| crystal | system | method | remark | result |
|---|---|---|---|---|
| HfO₂(-111) (monoclinic, clean surface) | C atom (bonded to 2 H and 2 C; one of 2 alike) of intact adsorbed BuSH, adsorbate coverage of 0.76 per nm² | PBEsol ΔSCF on r2SCAN+rVV10 geometries | its lab check passed, but had no case like this | C 1s BE (vs. E_vac of the adsorbate-free surface, one-point calibration to experiment) 289.95 eV |
| clean (0001) surface of hexagonal La₂O₃ | C atom (bonded to 3 H and Si; one of 3 alike) of intact adsorbed SiMe3Cl, adsorbate coverage of 0.83 per nm² | HSE06 ΔSCF on r2SCAN+rVV10 geometries | its lab check passed, but had no case like this; at best metastable, as a reacted form is lower; a little less sure, as it converged slowly | C 1s BE (vs. E_vac of the adsorbate-free surface, one-point calibration to experiment) 289.41 eV |
| β-Si₃N₄ (0001) with surface densities of 6.0 nm⁻² for NH₂ and 6.0 nm⁻² for NH | C atom (in a molecule with no bond to the surface; bonded to 3 H and C; one of 6 alike) of intact adsorbed 2,2,6,6-tetramethyl-3,5-heptanedione (enol), adsorbate coverage of 0.67 per nm² | PBEsol ΔSCF on r2SCAN+rVV10 geometries | its lab check passed, but had no case like this | C 1s BE (vs. E_vac of the adsorbate-free surface, one-point calibration to experiment) 289.17 eV |
| clean Mo(110) | C atom (bonded to 3 H and Al) of intact adsorbed AlMeCl2, adsorbate coverage of 0.89 per nm² | r2SCAN ΔSCF on r2SCAN+rVV10 geometries | its lab check passed, but had no case like this; at best metastable, as a reacted form is lower; a charge-transfer final state, so the main line may lie higher | C 1s BE (vs. E_F, one-point calibration to experiment) 283.34 eV |
| pristine p(2×2)-reconstructed Si(100) with buckled dimers | C atom (bonded to 2 H, N and C; C-N 1.46 Å, C-C 1.53 Å; one of 2 alike) of intact adsorbed Zr(NEtMe)4, adsorbate coverage of 0.42 per nm² | r2SCAN ΔSCF on r2SCAN+rVV10 geometries | its lab check passed, but had no case like this; partly dissociated, with a bond stretched by over 18% | C 1s BE (vs. E_vac of the adsorbate-free surface, one-point calibration to experiment) 290.61 eV |
| bare monoclinic ZrO2(-111) | C atom (in CH3O; bonded to 3 H and O) of reacted SiMe3(OMe) (split into C3H9Si (on O) and CH3O (on Zr)), coverage 0.75 per nm² | PBEsol ΔSCF on r2SCAN+rVV10 geometries | its lab check passed, but had no case like this; other products may be lower | C 1s BE (vs. E_vac of the adsorbate-free surface, one-point calibration to experiment) 291.02 eV |
| hydroxylated (0001) slab of wurtzite ZnO (bridging OH: 5.6 nm⁻²) | C atom (in C5H14NOSn; bonded to 3 H and C; one of 2 alike) of the adsorbed product of the step O-Sn(iPr)(NMe2)2* + H2O → O-Sn(iPr)(NMe2)(OH)* + HNMe2 (earlier: Sn(iPr)(NMe2)3 binds at O-H and loses NMe2 as HNMe2), adsorbate coverage of 0.92 per nm² | r2SCAN ΔSCF on r2SCAN+rVV10 geometries | its lab check passed, but had no case like this; the slab has an unscreened polarization field; the slab's own field lowers the top's lines by roughly 0.2 eV against the substrate's; the product may have lower forms | C 1s BE (vs. E_vac of the adsorbate-free surface, one-point calibration to experiment) 288.23 eV |
| α-cristobalite SiO2(101) with 2.4 OSiMe3 and 2.4 OH per nm² | C atom (in a molecule with no bond to the surface; bonded to 3 H and N; one of 4 alike) of intact adsorbed Zr(NEtMe)4, coverage 0.61 per nm² | HSE06 ΔSCF on r2SCAN+rVV10 geometries | its lab check passed, but had no case like this; one of several forms of this termination | C 1s BE (vs. E_vac of the adsorbate-free surface, one-point calibration to experiment) 290.02 eV |
| Ir(111) slab with a p(2×2) array of O adatoms in threefold fcc positions (¼ monolayer) | C atom (bonded to 3 H and C; one of 2 alike) of intact adsorbed HNEt2, adsorbate coverage of 0.98 per nm² | r2SCAN ΔSCF on r2SCAN+rVV10 geometries | its lab check passed, but had no case like this | C 1s BE (vs. E_F, one-point calibration to experiment) 284.39 eV |
| bare Co(0001) | C atom (in CH3Al; bonded to 3 H and Al) of reacted AlHMe2 (split into CH3Al (on Co), H (on Co) and CH3 (on Co)), coverage 1.19 per nm² | RPBE ΔSCF on r2SCAN+rVV10 geometries | its lab check passed, but had no case like this; other products may be lower; the hole is probably overscreened in this small cell | C 1s BE (vs. E_F, one-point calibration to experiment) 283.74 eV |
| clean CoSi₂(111) surface with Si–Co–Si trilayer termination | C atom (in CH3; bonded to 3 H, and to Si of the surface) of reacted InMe3 (split into CH3In (on Co and Si), CH3 (on Co and Si) and CH3 (on Si)), adsorbate coverage of 0.91 per nm² | RPBE ΔSCF on r2SCAN+rVV10 geometries | its lab check passed, but had no case like this; other products may be lower | C 1s BE (vs. E_F, one-point calibration to experiment) 283.52 eV |
| clean Cu(111) | C atom (in C3NiO3; bonded to O and Ni; one of 3 alike) of the adsorbed product of the step Ni(CO)4 → Ni(CO)3* + CO*, adsorbate coverage of 1.14 per nm² | r2SCAN ΔSCF on r2SCAN+rVV10 geometries | its lab check passed, but had no case like this; the product may have lower forms | C 1s BE (vs. E_F, one-point calibration to experiment) 286.10 eV |
| bare C54-TiSi2(001) | C atom (in CH3AlCl2; bonded to 3 H and Al, and to Ti of the surface) of reacted AlMeCl2 (inserted into a surface bond), coverage 0.64 per nm² | r2SCAN ΔSCF on r2SCAN+rVV10 geometries | its lab check passed, but had no case like this; the thin slab distorts; the surface is metastable, as it has a lower form; other products may be lower | C 1s BE (vs. E_F, one-point calibration to experiment) 284.04 eV |
| clean (100)-oriented TiN surface | C atom (bonded to H, 2 C and Mg; one of 6 alike) of intact adsorbed MgCp2, adsorbate coverage of 0.86 per nm² | PBEsol ΔSCF on r2SCAN+rVV10 geometries | its lab check passed, but had no case like this; partly dissociated, with a bond stretched by over 18%; the hole is probably overscreened in this small cell; a charge-transfer final state, so the main line may lie higher | C 1s BE (vs. E_F, one-point calibration to experiment) 285.35 eV |
| bare Ti(0001) | C atom (in C2H5S; bonded to 2 H, C and S) of reacted EtSH (split into C2H5S (on Ti) and H (on Ti)), coverage 0.84 per nm² | PBEsol ΔSCF on r2SCAN+rVV10 geometries | its lab check passed, but had no case like this; other products may be lower | C 1s BE (vs. E_F, one-point calibration to experiment) 285.09 eV |
| Si₀.₅Ge₀.₅(100)-(2×1):Cl with one Cl per dimer atom | C atom (in C8H24HfN4; bonded to 3 H and N; C-N 1.44 Å; one of 6 alike) of reacted Hf(NMe2)4 (turned into C8H24ClHfN4 (with Cl from the slab, on Si)), adsorbate coverage of 0.82 per nm² | PBEsol ΔSCF on r2SCAN+rVV10 geometries | its lab check passed, but had no case like this; one random arrangement of the alloy; other products may be lower | C 1s BE (vs. E_vac of the adsorbate-free surface, one-point calibration to experiment) 290.67 eV |
| clean, distorted cubic TaN(100) surface | C atom (bonded to 3 H and C; one of 2 alike) of intact adsorbed acetone, adsorbate coverage of 0.65 per nm² | PBEsol ΔSCF on r2SCAN+rVV10 geometries | its lab check passed, but had no case like this; the thin slab distorts; the surface is metastable, as it has a lower form; the slab is probably too thin, so it may be 0.4 eV off | C 1s BE (vs. E_F, one-point calibration to experiment) 284.65 eV |
| bare (110) surface of rutile SnO₂ | C atom (in C3H9Si; bonded to 3 H and Si; C-Si 1.85 Å; one of 2 alike) of reacted SiMe3Cl (split into C3H9Si (on O) and Cl (on Sn)), adsorbate coverage of 0.78 per nm² | r2SCAN ΔSCF on r2SCAN+rVV10 geometries | its lab check passed, but had no case like this; other products may be lower | C 1s BE (vs. E_vac of the adsorbate-free surface, one-point calibration to experiment) 289.47 eV |
| clean W(110) | C atom (bonded to 3 H and Al, and to W of the surface; one of 3 alike) of intact adsorbed AlMe3, adsorbate coverage of 0.88 per nm² | PBEsol ΔSCF on r2SCAN+rVV10 geometries | its lab check passed, but had no case like this; at best metastable, as a reacted form is lower | C 1s BE (vs. E_F, one-point calibration to experiment) 283.48 eV |
| bare Cu2O(111) | C atom (in C11H19O2; bonded to 3 H and C; one of 6 alike) of reacted 2,2,6,6-tetramethyl-3,5-heptanedione (enol) (split into C11H19O2 (on Cu) and H (on O)), coverage 0.81 per nm² | PBEsol ΔSCF on r2SCAN+rVV10 geometries | its lab check passed, but had no case like this; another termination may be more stable; the surface is metastable, as it has a lower form; includes a rearrangement of the slab; other products may be lower | C 1s BE (vs. E_vac of the adsorbate-free surface, one-point calibration to experiment) 289.67 eV |
| clean Ni(111) | C atom (in C5MoO5; bonded to O and Mo, and to 3 Ni of the surface; one of 3 alike) of reacted Mo(CO)6 (split into C5MoO5 (on Ni) and CO (on Ni)), adsorbate coverage of 1.20 per nm² | PBEsol ΔSCF on r2SCAN+rVV10 geometries | its lab check passed, but had no case like this; other products may be lower | C 1s BE (vs. E_F, one-point calibration to experiment) 285.39 eV |
| clean Al(111) | C atom (in CH3; bonded to 3 H, and to Al of the surface) of the adsorbed product of the step AlMe3 → AlMe2* + Me*, adsorbate coverage of 0.91 per nm² | RPBE ΔSCF on r2SCAN+rVV10 geometries | its lab check passed, but had no case like this; the product may have lower forms | C 1s BE (vs. E_F, one-point calibration to experiment) 283.15 eV |
| clean (10-10)-oriented GaN surface | C atom (in C3H7O; bonded to H, O and 2 C) of reacted iPrOH (split into C3H7O (on Ga) and H (on N)), adsorbate coverage of 1.01 per nm² | r2SCAN ΔSCF on r2SCAN+rVV10 geometries | its lab check passed, but had no case like this; other products may be lower | C 1s BE (vs. E_vac of the adsorbate-free surface, one-point calibration to experiment) 290.55 eV |
| clean amorphous Al₂O₃ surface | C atom (bonded to 2 H, O and C) of intact adsorbed EtOH, adsorbate coverage of 0.90 per nm² | r2SCAN ΔSCF on r2SCAN+rVV10 geometries | one small patch, and a learned potential made the glass; at best metastable, as a reacted form is lower | C 1s BE (vs. E_vac of the adsorbate-free surface, one-point calibration to experiment) 293.28 eV |
| a-InGaZnO₄ functionalized with OH at 6.9 groups/nm² | C atom (in a molecule with no bond to the surface; bonded to H, 2 C and Co; one of 5 alike) of intact adsorbed CoCp(CO)2, adsorbate coverage of 0.86 per nm² | PBEsol ΔSCF on r2SCAN+rVV10 geometries | its lab check passed, but had no case like this; one small patch, and a learned potential made the glass; the surface is metastable, as it has a lower form | C 1s BE (vs. E_vac of the adsorbate-free surface, one-point calibration to experiment) 290.34 eV |
| bare NiSi (010) substrate (Pnma axes, b < a, c) | C atom (bonded to 2 H, N and C; C-N 1.49 Å, C-C 1.52 Å; one of 2 alike) of intact adsorbed SiH2(NEt2)2, adsorbate coverage of 0.44 per nm² | PBEsol ΔSCF on r2SCAN+rVV10 geometries | its lab check passed, but had no case like this; the thin slab distorts; the surface is metastable, as it has a lower form | C 1s BE (vs. E_F, one-point calibration to experiment) 285.81 eV |
| AlN(0001) with 0.75 ML OH and 0.25 ML H₂O together capping every top Al atom | C atom (in C2H8N, which has no bond to the surface; bonded to 3 H and N; one of 2 alike) of reacted HNMe2 (turned into C2H8N (with H from the slab, with no bond to the surface)), adsorbate coverage of 1.00 per nm² | PBEsol ΔSCF on r2SCAN+rVV10 geometries | its lab check passed, but had no case like this; the slab has an unscreened polarization field; the surface is metastable, as it has a lower form; the slab's own field lowers the top's lines by roughly 0.55 eV against the substrate's; other products may be lower | C 1s BE (vs. E_vac of the adsorbate-free surface, one-point calibration to experiment) 291.60 eV |